First-principles data

With DFT-PBEsol, we obtain for neutral Mo on the Se site (site 2 of 7) in triclinic TiMo$_3$Se$_7$Te (P1) (24-atom cell) (remark: doubtful: the cells may differ in a second way, such as a distortion that only some of them made, so their differences needn't come from the stated change) a density of states N(E) averaged over approximately E$_F$ ± 0.4 eV of 0.325 states/eV per atom.
With DFT-r2SCAN, we obtain for the (100) surface of Ta4CS5 (C2/m) (21.9 Å film) a γ$_{surf}$ of 0.29 J/m^2.
Calculations on a (110) slab of tetragonal LaTa$_2$Fe$_3$ (P4/mmm) (10.7 Å film) with BEEF-vdW yield a density of states N(E) averaged over approximately E$_F$ ± 0.2 eV of 1.117 states/eV per atom, a DOS spin polarization near E$_F$ of -35.48 % and a highest spin moment of any atom of 1.792 μ_B.
With DFT-r2SCAN, we obtain for tetragonal Ba$_2$Au$_5$Ga (I4mm) a volume per atom of 27.1 Å³ per atom.
With DFT-HSE06, we obtain for monoclinic Ga$_2$Si$_2$O$_7$ (C2/m) a calculated E$_g$ (direct) of 5.733 eV.
With r2SCAN+D3(BJ)+SOC, we obtain for HfZrPd2Ge2 (Pmn21) a ΔE$_{mix}$ vs. Pnma ZrPdGe and Pnma HfPdGe of 0.369 meV atom⁻¹.
Calculations on orthorhombic NiPd$_5$InSn (Amm2) with DFT-PBEsol yield a density of states N(E) averaged over approximately E$_F$ ± 0.4 eV of 0.729 states/eV per atom and a ΔE$_{mix}$ vs. P$\bar{6}$m2 Ni$_6$InSn and P$\bar{6}$m2 Pd$_6$InSn of 21.73 meV atom⁻¹.
With MACE-MPA-0 (machine-learned potential), we obtain for monoclinic Hf$_2$WAlGa$_2$ (C2/m) a ΔH$_f$ of -0.36 eV atom⁻¹.
With DFT-PBEsol, we obtain for Ga substituting for S in Ag2SO3 (P21/c) (1 in 8) (remark: doubtful: the moment doesn't fit the electron count, so bands are partly filled on this k-mesh) a calculated largest energy gap near the Fermi level of 0.955 eV and a calculated energy gap between occupied and unoccupied states of 0.000 eV. Experiment gives undoped Ag2SO3 (P21/c) an optical gap of 3.31 eV (powder, UV-vis diffuse reflectance).
Calculations on tetragonal Zr$_3$In$_2$Al (P4/mmm) with DFT-PBEsol yield a density of states N(E) averaged over approximately E$_F$ ± 0.4 eV of 0.707 states/eV per atom.
With rVV10, we obtain for substitutional Pb on the Ga site in trigonal In$_5$GaSe$_3$S$_3$ (P3m1) (1 in 4) (remark: doubtful: the moment doesn't fit the electron count, so bands are partly filled on this k-mesh) a total spin moment per cell of 0.692 μ_B and a highest spin moment of any atom of 0.074 μ_B.
With DFT-PBEsol, we obtain for a (101) slab of tetragonal Ta$_5$RhPt$_4$ (P4/mmm) (5.5 Å film) a γ$_{surf}$ of 2.79 J/m^2.
Calculations on a neutral Ni-site vacancy in tetragonal TaNbCo$_5$Ni (P4/mmm) (32-atom cell, from the pure elements) with DFT-HSE06 (remark: doubtful: it includes the strain energy of another functional's geometry) yield a defect formation energy of 2.20 eV.
Calculations on a neutral In-site vacancy in monoclinic Ag$_5$InSn (C2/c) (28-atom cell) with DFT-r2SCAN yield a mean radial displacement of the defect's first coordination shell (positive outward) of -0.154 Å and a maximum host-atom displacement Δr$_{max}$ of 0.334 Å.
With DFT-HSE06, we obtain for the (11-20) surface of Ru2PtAg (R3m) (4.1 Å film) an electron work function of 4.56 eV.
With sX-LDA, we obtain for a (100) slab of tetragonal NaLiTe (P4/nmm) (9.0 Å film) a calculated E$_g$ (direct) of 2.315 eV.
Calculations on a (100) slab of tetragonal WFePt$_2$ (I4/mmm) (7.5 Å film) with DFT-PBEsol yield an electron work function of 5.13 eV.
Calculations on substitutional Mo on the Al site in tetragonal NiAl$_2$O$_4$ (nickel aluminum oxide) (I4$_1$/amd) (1 in 8) with DFT (LDA) (remark: doubtful: it includes the strain energy of another functional's geometry) yield a substitutional energy of 4.02 eV.
With DFT-HSE06, we obtain for tetragonal Cs$_2$SnCl$_4$Br$_2$ (I4/mmm) a lattice parameter along the a axis of 7.728 Å and a length of lattice vector c of 10.65 Å.
With r2SCAN+rVV10, we obtain for a (001) slab of monoclinic Nb$_4$Au (C2/m) (10.8 Å film) a density of states N(E) averaged over approximately E$_F$ ± 0.2 eV of 1.012 states/eV per atom.
With r2SCAN+rVV10, we obtain for substitutional N on the C site in monoclinic Y$_6$C$_2$PS$_3$ (C2/m) (1 in 6) a density of states N(E) averaged over approximately E$_F$ ± 0.4 eV of 0.197 states/eV per atom.
Calculations on orthorhombic Fe$_5$Al$_3$ (Cmmm) with DFT-HSE06 (remark: doubtful: it includes the strain energy of another functional's geometry) yield a ΔH$_f$ of 0.05 eV atom⁻¹.
Calculations on trigonal Zr$_6$N$_6$Te$_2$S (P$\bar{3}$1m) with PET-OMAD-S (machine-learned potential) yield a ΔH$_f$ of -1.62 eV atom⁻¹.
Calculations on As substituting for P (10-fold site) in Cs3RbCu2P2 (Pm) (1 in 8) with DFT-HSE06 yield a calculated largest energy gap near the Fermi level of 1.575 eV and a calculated energy gap between occupied and unoccupied states of 1.575 eV.